Calculated properties

Within DFT-PBEsol, Hf5TiSn2Ge [No. 38] is found to have a density of states within about 0.4 eV of the Fermi level of 0.521 states/eV per atom.
In substituting for Cd (site 2 of 5) in Cd7ZnS8 [Amm2] (1 in 14) was studied in DFT-HSE06, where its theoretical widest gap near the Fermi level equals 1.918 eV and its theoretical gap between filled and empty levels equals 0.000 eV.